crystal & case & functional & remark & result \\
\hline
adsorbate-free (100) surface of Si0.5Ge0.5 with p(2×2)-ordered tilted dimers & C atom (in CH3; bonded to 3 H, and to Si of the surface) of reacted Pt(MeCp)Me3 (split into C8H13Pt (on Ge and Si) and CH3 (on Si)), adsorbed at an areal density of 0.82/nm² & r2SCAN ΔSCF on r2SCAN+rVV10 geometries & not checked against measurements; one random arrangement of the alloy; other products may be lower & core-level C 1s binding-energy shift (relative to C bonded to 3 H and Pt in gaseous Pt(MeCp)Me3) -0.45 eV; initial-state part of the C 1s shift (relative to C bonded to 3 H and Pt in gaseous Pt(MeCp)Me3) 1.02 eV; final-state (screening) part of the C 1s shift (relative to C bonded to 3 H and Pt in gaseous Pt(MeCp)Me3) -1.47 eV \\
bare monoclinic ZrO2(-111) & C atom (in C4H12HfN2; bonded to 3 H and N; one of 4 alike) of the adsorbed product of the step Hf(NMe2)3* → Hf(NMe2)2* + NMe2* (earlier: Hf(NMe2)4 dissociates at its bond to NMe2), coverage 0.75 per nm² & HSE06 ΔSCF on r2SCAN+rVV10 geometries & not checked against measurements; the product may have lower forms & core-level C 1s binding-energy shift relative to C bonded to 3 H and N in gaseous Hf(NMe2)4, a mean over 8 such atoms -0.02 eV \\
non-crystalline SiO2 carrying 4.1 fluorine atoms per nm² of surface & C atom (bonded to 3 H and C; one of 2 alike) of intact adsorbed Hf(MeCp)2Me(OMe), adsorbed at an areal density of 0.69/nm² & PBEsol ΔSCF on r2SCAN+rVV10 geometries & not checked against measurements; one small patch, and a learned potential made the glass; the surface is metastable, as it has a lower form; partly dissociated, with a bond stretched by over 18% & core-level C 1s binding-energy shift (relative to C bonded to 3 H and C in gaseous Hf(MeCp)2Me(OMe)) 0.17 eV \\
pristine Mo(110) & C atom (bonded to 3 H and N; one of 8 alike) of intact adsorbed Zr(NMe2)4, adsorbed at an areal density of 0.89/nm² & PBEsol ΔSCF on r2SCAN+rVV10 geometries & not checked against measurements & core-level C 1s binding-energy shift (relative to C bonded to 3 H and N in gaseous Zr(NMe2)4, a mean over 8 such atoms, after adding the adsorbate-free surface's work function) -0.61 eV \\
bare non-crystalline HfO2 & C atom (in C5H7O2; bonded to H and 2 C) of reacted acetylacetone (enol) (split into C5H7O2 (on Hf) and H (on O)), adsorbed at an areal density of 0.84/nm² & r2SCAN ΔSCF on r2SCAN+rVV10 geometries & not checked against measurements; one small patch, and a learned potential made the glass; other products may be lower & BE(C 1s) − BE(C 1s of C bonded to H and 2 C in Hacac gas) 0.18 eV; initial-state part of the C 1s shift (relative to C bonded to H and 2 C in gaseous Hacac) 1.42 eV; final-state (screening) part of the C 1s shift (relative to C bonded to H and 2 C in gaseous Hacac) -1.24 eV \\
bare β-Si3N4(0001) & C atom (in CHF; bonded to H and F, and to N of the surface) of reacted CHF3 (split into CHF (on N) and 2 × F (on Si)), coverage 0.67 per nm² & HSE06 ΔSCF on r2SCAN+rVV10 geometries & not checked against measurements; the surface is metastable, as it has a lower form; other products may be lower; less sure, as electrons probably drifted into a level that the hole pulls down & C 1s binding energy shift vs. gaseous CHF3 (reference C bonded to H and 3 F) -4.63 eV \\
hexagonal BN & C_B-V_N, at the measured lattice, charge 0, atom: C with 2 N at 1.38 Å, part of the defect & r2SCAN ΔSCF & such values missed their lab check & C 1s binding energy minus that of carbon substituting for nitrogen in charge state -1 5.72 eV; initial-state component of the C 1s XPS chemical shift, referenced to carbon substituting for nitrogen in the -1 charge state 6.01 eV; final-state component of the C 1s CLS (vs. C_N with q = -1) -0.29 eV \\
pristine AlN(10-10) & C atom (in C2H8NSi; bonded to 3 H and N; one of 2 alike) of reacted SiH3(NMe2) (split into C2H8NSi (on Al and N) and H (on Al)), adsorbed at an areal density of 1.08/nm² & HSE06 ΔSCF on r2SCAN+rVV10 geometries & not checked against measurements; other products may be lower & core-level C 1s binding-energy shift (relative to C bonded to 3 H and N in gaseous SiH3(NMe2)) -0.28 eV \\
bare rutile TiO2(110) & C atom (in C2H6In; bonded to 3 H and In; one of 2 alike) of the adsorbed product of the step InMe3 → InMe2* + Me*, coverage 0.87 per nm² & HSE06 ΔSCF on r2SCAN+rVV10 geometries & not checked against measurements; the product may have lower forms & shift in carbon 1s binding energy from that of carbon bonded to 3 H and In in trimethylindium vapour 0.24 eV \\
pristine Pd(111) & C atom (bonded to 3 H and C) of intact adsorbed EtOH, adsorbed at an areal density of 0.95/nm² & r2SCAN ΔSCF on r2SCAN+rVV10 geometries & not checked against measurements & core-level C 1s binding-energy shift (relative to C bonded to 3 H and C in gaseous EtOH, after adding the adsorbate-free surface's work function) -1.19 eV; initial-state part of the C 1s shift (relative to C bonded to 3 H and C in gaseous EtOH, after adding the adsorbate-free surface's work function) 1.13 eV; final-state (screening) part of the C 1s shift (relative to C bonded to 3 H and C in gaseous EtOH, after adding the adsorbate-free surface's work function) -2.32 eV \\
pristine Cu(111) & C atom (bonded to O and Ni) of intact adsorbed Ni(CO)4, adsorbed at an areal density of 1.14/nm² & PBEsol ΔSCF on r2SCAN+rVV10 geometries & not checked against measurements & C 1s CLS with the bare substrate's work function added, vs. gaseous Ni(CO)4 (C site bonded to O and Ni) -2.45 eV \\
pristine Rh(111) & C atom (bonded to 3 H and C; one of 3 alike) of intact adsorbed tBuOH, adsorbed at an areal density of 1.01/nm² & PBEsol ΔSCF on r2SCAN+rVV10 geometries & not checked against measurements & core-level C 1s binding-energy shift (relative to C bonded to 3 H and C in gaseous tBuOH, after adding the adsorbate-free surface's work function) -0.83 eV \\
Ru(0001), with a quarter layer of O in hcp hollows (2×2) & C atom (bonded to H, 2 C and Hf; one of 8 alike) of intact adsorbed Hf(MeCp)2Me(OMe), coverage 0.57 per nm² & RPBE ΔSCF on r2SCAN+rVV10 geometries & not checked against measurements; at best metastable, as a reacted form is lower & core-level C 1s binding-energy shift (relative to C bonded to H, 2 C and Hf in gaseous Hf(MeCp)2Me(OMe), a mean over 8 such atoms, after adding the adsorbate-free surface's work function) -0.21 eV \\
hydroxyl-covered (0001) face of alpha-Al2O3 bearing 15.3 bridged OH groups per square nanometre & C atom (in C5H5Ni; bonded to H, 2 C and Ni; one of 5 alike) of the adsorbed product of the step O-H* + NiCp2 → O-Ni(C5H5)* + CpH, adsorbed at an areal density of 0.73/nm² & HSE06 ΔSCF on r2SCAN+rVV10 geometries & not checked against measurements; the product may have lower forms & XPS chemical shift of C 1s vs. C bonded to 4 H in CH4(g) -2.20 eV \\
SiO2 layer on the 4H-SiC(1-100) surface & C atom (bonded to 4 Si at 1.86 to 1.90 Å; 2.3 Å from the defect's centre; 3.7 Å into the 4H-SiC from the interface) at interstitial H (charge -1; 5.5 Å into the 4H-SiC from the interface) in a stack & r2SCAN ΔSCF on HSE06 geometries & atoms' shifts narrowly missed their lab check; one small model of the interface & ΔEB(C 1s) relative to the mean EB inside the 4H-SiC without the defect -0.66 eV \\
pristine GaAs(110) & C atom (bonded to O and Co; one of 2 alike) of intact adsorbed CoCp(CO)2, adsorbed at an areal density of 0.74/nm² & r2SCAN ΔSCF on r2SCAN+rVV10 geometries & not checked against measurements; less sure, as electrons probably drifted into a level that the hole pulls down & core-level C 1s binding-energy shift (relative to C bonded to O and Co in gaseous CoCp(CO)2) -0.36 eV; final-state (screening) part of the C 1s shift (relative to C bonded to O and Co in gaseous CoCp(CO)2) -1.78 eV \\
pristine Co(0001) & C atom (bonded to 3 H and C; one of 3 alike) of intact adsorbed NEt3, adsorbed at an areal density of 1.19/nm² & RPBE ΔSCF on r2SCAN+rVV10 geometries & not checked against measurements; the hole is probably overscreened in this small cell & core-level C 1s binding-energy shift (relative to C bonded to 3 H and C in gaseous NEt3, after adding the adsorbate-free surface's work function) -0.80 eV \\
(2×1)-reconstructed Si(100) surface with each dimer atom capped by one H & C atom (in C9H17N2Zr; bonded to 3 H and N; one of 4 alike) of the adsorbed product of the step Si-H* + ZrCp(NMe2)3 → Si-Zr(C5H5)(NMe2)2* + HNMe2, adsorbed at an areal density of 0.85/nm² & HSE06 ΔSCF on r2SCAN+rVV10 geometries & not checked against measurements; the product may have lower forms & ΔBE(C 1s) relative to C bound to 3 H and N in CpZr(NMe2)3 vapor -0.25 eV \\
(2×1)-reconstructed Ge(100) surface with each dimer atom capped by one H & C atom (in C6H14N; bonded to H, N and 2 C; one of 2 alike) of the adsorbed product of the step Ge-H* + SiH3(NiPr2) → Ge-NiPr2* + SiH4, adsorbed at an areal density of 0.78/nm² & HSE06 ΔSCF on r2SCAN+rVV10 geometries & not checked against measurements; the product may have lower forms & core-level C 1s binding-energy shift (relative to C bonded to H, N and 2 C in gaseous SiH3(NiPr2)) -1.24 eV \\
hydroxylated bixbyite In2O3(111) surface with 3.4 bridging OH groups per nm² & C atom (in CHO2; bonded to H and 2 O) of the adsorbed product of the step OH* + HCOOH → O2CH* + H2O, adsorbed at an areal density of 0.56/nm² & PBEsol ΔSCF on r2SCAN+rVV10 geometries & not checked against measurements; the product may have lower forms; less sure, as electrons probably drifted into a level that the hole pulls down & C 1s binding energy shift vs. gaseous HCOOH (reference C bonded to H and 2 O) -2.81 eV \\
hydroxylated bixbyite Y2O3(111) surface with 3.1 bridging OH groups per nm² & C atom (in C5H7O2; bonded to H and 2 C) of reacted acetylacetone (enol) (split into C5H7O2 (on Y) and H (on O)), adsorbed at an areal density of 0.52/nm² & r2SCAN ΔSCF on r2SCAN+rVV10 geometries & not checked against measurements; other products may be lower & BE(C 1s) − BE(C 1s of C bonded to H and 2 C in Hacac gas) -1.55 eV; initial-state part of the C 1s shift (relative to C bonded to H and 2 C in gaseous Hacac) -0.41 eV; final-state (screening) part of the C 1s shift (relative to C bonded to H and 2 C in gaseous Hacac) -1.14 eV \\
pristine W(110) & C atom (in C8H10O2Ru; bonded to 3 H and C; one of 2 alike) of the adsorbed product of the step Ru(dmbd)(CO)3 → Ru(dmbd)(CO)2* + CO* (dmbd = 2,3-dimethylbutadiene), adsorbed at an areal density of 0.88/nm² & PBEsol ΔSCF on r2SCAN+rVV10 geometries & not checked against measurements; the product may have lower forms & core-level C 1s binding-energy shift (relative to C bonded to 3 H and C in gaseous Ru(dmbd)(CO)3, after adding the adsorbate-free surface's work function) -1.48 eV \\
(111) surface of TiN with a full NH overlayer where the next nitrogen layer would lie & C atom (in C2H5Zn; bonded to 2 H, C and Zn) of the adsorbed product of the step N-H* + ZnEt2 → N-ZnEt* + C2H6, adsorbed at an areal density of 1.08/nm² & RPBE ΔSCF on r2SCAN+rVV10 geometries & not checked against measurements; an idealized termination; the product may have lower forms; the hole is probably overscreened in this small cell & core-level C 1s binding-energy shift (relative to C bonded to 2 H, C and Zn in gaseous ZnEt2, after adding the adsorbate-free surface's work function) -2.40 eV \\
amorphous Ta2O5 with 4.7 OH per nm² & C atom (in C3H7AlO; bonded to 3 H and C; 0.7 Å above the adsorbate-free surface's top heavy atom) of the adsorbed product of the step O-H* + O-AlMe(OiPr)* → (O)2Al(OiPr)* + CH4 (earlier: AlMe2(OiPr) monomer binds at O-H and loses Me as CH4), coverage 0.79 per nm² & r2SCAN ΔSCF on r2SCAN+rVV10 geometries & not checked against measurements; one small patch, and a learned potential made the glass; the surface is metastable, as it has a lower form; the product may have lower forms & ΔEB(C 1s) vs. C bonded to 3 H and C in AlMe2(OiPr)(g) -1.05 eV; initial-state part of the C 1s shift (relative to C bonded to 3 H and C in gaseous AlMe2(OiPr)) -0.13 eV; final-state (screening) contribution to the C 1s core-level binding-energy shift relative to C bonded to 3 H and C in gaseous AlMe2(OiPr) -0.92 eV \\
a-InGaZnO4 with OH coverage of 6.9 nm⁻² & C atom (in CH3Ga; bonded to 3 H and Ga) of the adsorbed product of the step O-H* + O-GaMe2* → (O)2GaMe* + CH4 (earlier: GaMe3 binds at O-H and loses Me as CH4), adsorbed at an areal density of 0.86/nm² & PBEsol ΔSCF on r2SCAN+rVV10 geometries & not checked against measurements; one small patch, and a learned potential made the glass; the surface is metastable, as it has a lower form; the product may have lower forms & C 1s BE shift relative to C coordinated to 3 H and one Ga in trimethylgallium (TMG) vapor -0.95 eV \\
fluorinated wurtzite ZnO(10-10) with 11.9 F per nm² & C atom (in C5H7O2; bonded to H and 2 C) of reacted acetylacetone (enol) (split into C5H7O2 (on Zn) and H (on O)), adsorbed at an areal density of 0.75/nm² & PBEsol ΔSCF on r2SCAN+rVV10 geometries & not checked against measurements; the surface is metastable, as it has a lower form; other products may be lower & BE(C 1s) − BE(C 1s of C bonded to H and 2 C in Hacac gas) 0.15 eV \\